## gas-phase reaction In(SiCl3)Cl2 → InCl2 + SiCl3
a collision-limit estimate on ωB97M-V//PBE0-D3(BJ) results
remark: not checked against measurements
log10 of an upper bound on the high-pressure rate constant in s⁻¹ at 200 °C: -8.4
log10 of an upper bound on the high-pressure rate constant in s⁻¹ at 400 °C: -0.2

## Si(110) slab with H atoms on the remaining surface sites, band of the bend of GeH bonded to Ge and two Si (2 modes per cell) at the reacting site before the step CH3* + H* → CH4(g) (at two bonded surface atoms (Ge-CH3 and Ge-H)), simulation cell of 1.3 nm²
r2SCAN+rVV10 results
intensity-weighted ⟨ν̃_harm⟩: 579 cm-1
ω_harm (D in place of H): 414 cm-1

## Ni2Al3 (P-3m1), N at a vacancy of Ni near Ni on Al's site, replacing one 1a Al atom
LAK + defect scattering theory results
remark: not checked against measurements
isotropic average of the dilute-limit defect resistivity per at.%: 37.3 μΩ cm per at.%

## reactant complex (RC) for the ligand-exchange reaction SnH2(CH3)2 + AlH3 → SnH3(CH3) + AlH2(CH3) in the gas phase, spin-zero state
ωB97X-D3(BJ) results
r(Al–C) for the bond made in the reaction: 3.64 Å
Mayer bond order of the new Al–C bond made by the reaction: 0.00

## tetragonal PbTiO3, beryllium at the lead position (Be_{Pb}), best-case growth conditions for incorporation, μ_Be = -3.26 eV and μ_Pb = 0 eV with the elemental standard states as zero
r2SCAN with HSE06 band edges results
remark: not checked against measurements
formation energy at the VBM for charge state +2: 2.70 eV
formation energy at the VBM for charge state 0: 1.78 eV
defect formation energy E^f for a mid-gap Fermi level: 1.78 eV

## monoclinic HfO2 (P21/c), F on O's site next to Zr on Hf's site, in its lowest form at each charge
r²SCAN results
remark: not checked against measurements
Ω_rel at q = 0: 3.6 Å3

## *RuH2(PF3)2 → *RuH(PF3)2 + *H on the Al/Ru-terminated RuAl(110) facet
harmonic transition-state theory on optB88-vdW//rev-vdW-DF2 results
remark: the same calculation in rev-vdW-DF2 missed its lab check on barriers
log10 of the backward rate constant in site⁻¹ s⁻¹ at 300 °C and unit coverages: 9.6

## an N vacancy with added H near the interface of Si3N4 on the polar faces of GaN, 1.2 Å into the amorphous Si3N4 from interface 1, the Ga face, (0001), of GaN against Si3N4
HSE06 results
remark: one site in one model; not checked against measurements
energy required to remove the H atom to a free neutral atom at fixed defect charge +1: 2.11 eV
energy required to remove the H atom to a free neutral atom at fixed defect charge 0: 3.00 eV
BE w.r.t. free H atom (positive = bound, EF at GaN CB edge): 2.68 eV

## clean c-TaN(100) with a distorted structure, Cl atom (bonded to Ta) of intact adsorbed TaCl5, adsorption density 0.65 nm⁻²
r2SCAN+rVV10 results
remark: the thin slab distorts; the surface is metastable, as it has a lower form
interatomic distance between bonded Cl and Ta atoms: 2.41 Å
height above the topmost non-hydrogen atom of the adsorbate-free surface: 4.0 Å

## amorphous In-Ga-Zn oxide (In:Ga:Zn = 1:1:4), Zn atom (neighbours O at 1.91 and 1.93 Å; H at 1.64 Å; nearest metal Zn at 2.57 Å; 1.64 Å from the defect) at an O vacancy with one H 2.9 Å away (charge -1; as H on metal; the missing O was bonded to 4 Zn; the metals nearest to the vacant site are Zn at 1.1 Å, Zn at 1.6 Å, Zn at 2.2 Å, Zn at 3.2 Å and Zn at 3.3 Å)
HSE06 on r2SCAN geometries results
remark: such values missed their lab check; a learned potential made the glass; metals trap two of the electrons, and in HSE06 such forms are almost never as stable as charge +1; includes a lasting rearrangement of the glass
QCC C_Q for Zn-67: 33.7 MHz
EFG asymmetry parameter η: 0.05

## Si vacancy near the interface between SiO2 and relaxed Si0.75Ge0.25(001), 1.2 Å into the Si0.75Ge0.25 from interface 1, at a site bonded to 1 Ge + 1 O + 2 Si
HSE06 results
remark: one site in one model; one charge is only metastable; includes a wider rearrangement of the stack; the carrier is trapped on other atoms nearby; its rebonding leaves an atom further out short of a bond; this method missed its lab check; includes rebonding
trap energy ET − Ev in Si0.75Ge0.25 band-edge reference, vertical transition +2 → +1: 0.65 eV
energy gained by relaxing the defect in charge state +1 from the geometry of charge state +2: 1.99 eV
offset ΔQ of the potential energy minima in the configuration coordinate diagram, +2/+1: 26.0 amu^½ Å

## transition state of the gas-phase ligand exchange Hf(N(CH3)2)3Cp + BH3 → HfH(N(CH3)2)2Cp + BH2N(CH3)2, step 2 of 2 on the singlet surface
ωB97X-D3(BJ) results
Hf–N separation for the bond that undergoes scission in the reaction: 3.37 Å
Hf-N Mayer bond order (bond broken by the reaction): 0.03
B–H separation for the bond that undergoes scission in the reaction: 1.27 Å
B-H Mayer bond order (bond broken by the reaction): 0.69
r(Hf–H) for the bond made in the reaction: 2.10 Å
Mayer bond order of the new Hf–H bond made by the reaction: 0.26

## Ru interstitial inside the layer of free-standing monolayer 2H-MoS2
HSE06 results
most stable charge state for EF at midgap: 0.00 e
q_max (stable charge states): 1 e
minimum stable defect charge q_min: 0.00 e

## hydroxylated α-cristobalite SiO2(101) (single silanols, 4.9 OH/nm²), reaction O-H* + GeCl4 + H2O → O-GeCl3* + HCl + H2O (first ligand exchange), simulation cell of area 1.63 nm²
HSE06-D3(BJ)//r2SCAN+rVV10 with a CCSD(T) cluster correction results
remark: r2SCAN+rVV10 missed its lab check on barriers; a higher saddle may lie on the way; a lower path may exist
E(TS) − E(adsorbed reactants): 0.94 eV
energy of the transition state with respect to the infinitely separated reactants: -0.32 eV
reverse barrier from an intermediate: 0.41 eV
overall barrier Eb (biggest climb from any state to a downstream state, up to and including desorption): 1.14 eV

## amorphous In-Zn oxide (In:Zn = 5:1), O atom (bonded to 3 In and 1 Zn; 2.90 Å from the defect) at interstitial H (charge +1; as a hydroxyl; nearest metals In at 2.6 Å, In at 2.6 Å, In at 2.6 Å, In at 2.8 Å and Zn at 2.8 Å)
LAK on r2SCAN geometries results
remark: such values missed their lab check; a learned potential made the glass; includes a lasting rearrangement of the glass
¹⁷O NMR quadrupolar coupling parameter C_Q: 2.43 MHz

## interstitial Sc in organosilicate glass (SiCOH), CH3/Si = 1/3, charge state 0, averaged over the lowest-energy site in each cell
HSE06 on r2SCAN geometries results
remark: not checked against measurements; the glass is a bond-switching model
dissolution energy with respect to a free Sc atom: -2.45 eV

## MgZnSe2 (P-4m2), potassium in an interstitial position (K_{i}), ordered alloy
r2SCAN+rVV10 with HSE06 band edges results
remark: the carriers may be the host's own; a lower state may be missing; the host's gap may be too narrow
(0/+1) donor level above the valence band: 2.57 eV
(0/+1) donor level below the conduction band: 0.37 eV

## Pd2Si (P-62m), tantalum diffusion by exchange with a vacancy, Pd-site substitutional–vacancy pair, vacancy also on the Pd site
RPBE on r2SCAN geometries results
remark: not checked against measurements; activation energies built on it missed their lab check
Em along [001]: 1.43 eV
upper bound on the 3D migration barrier: 1.67 eV
highest saddle-point energy for solute jumps, relative to the most stable solute–vacancy pair: 1.43 eV

## TiN (Fm-3m), ordered alloy with W substituting for 1 of 8 Ti atoms, neutral Ti7WN8 cell of symmetry Fm-3m
PBEsol results
average lattice parameter a referred to the host unit cell: 4.215 Å

## bare GaN(10-10), ordered monolayer of the phosphonic acid C8H19O3P (R-PO(OH)2 → RPO3H* + H*, R = octyl, H* on a surface anion), 3.04 molecules per nm², 1 per cell
rev-vdW-DF2 results
remark: not checked against measurements; protons moved, so the layer isn't quite the equation's product
energy of reaction per attached molecule starting from the unfunctionalised substrate and the gas (negative if downhill): -5.69 eV
area-normalized reaction energy with respect to the uncoated substrate and the vapor (negative values favorable): -17.3 eV/nm²

## a-In–Ga–Zn–O with cation ratio In:Ga:Zn = 1:1:2, O atom (bonded to 1 Ga and 2 Zn; 2.43 Å from the defect) at interstitial H (charge +1; as a hydroxyl; nearest metals In at 2.7 Å, In at 2.8 Å, Zn at 2.9 Å, Zn at 2.9 Å and Ga at 3.1 Å)
r²SCAN results
remark: not checked against measurements; a learned potential made the glass; without the cell's charged background, about 0.2 eV higher per unit of positive charge; with the core hole its sign may differ
initial-state ΔBE(O 1s) vs. the O mean in the defect-free film: -0.18 eV
defect-induced initial-state shift in the O 1s binding energy of the same atom: 0.09 eV

## MgO, copper in an interstitial position (Cu_{i}), q = +2, S = 1/2, no scattering by free electrons or holes
PBEsol (partly with r2SCAN force constants) + T-matrix and Boltzmann transport results
remark: the same calculation in r2SCAN missed its lab check on dopants that give free carriers; the defect's scattering is probably a little low; leaves out scattering by the defect's spin or reorientation; may not be converged in the phonon mesh; rough, as an atom is too loosely held to be harmonic; sensitive to a small gap between the defect's levels
n_defect for a 10% reduction in κL at room temperature: 9.8e+18 per cm³
n_defect for a 50% reduction in κL at room temperature: 1.3e+20 per cm³

## first activated complex in the rupture of the Ti-O bond of the TiO2 model cluster Ti(OH)3-OTi(OH)3 by the F⁻ anion in aqueous medium, 6 further explicit waters, etchant at 1 mol/L, a path on which the metal first binds the new group; at this point: Ti-F forms
ωB97M-V/SMD//B3LYP-D4 results
WBI of the Ti–O bond to the leaving group: 1.06
IAO charge on the central Ti atom: 1.48 e
leaving-oxygen IAO charge: -0.77 e
Wiberg bond order of the Ti–F bond being formed: 0.07

## gas-phase ion-pair formation e⁻ + Ge(NMe2)2 → Ge(NMe2)⁻ + NMe2⁺ (rearranged) + e⁻
B2GP-PLYP-D3(BJ)//ωB97X-D3(BJ) results
remark: not checked against measurements; a ground state's spin is unsure
thermochemical threshold at 0 K: 8.41 eV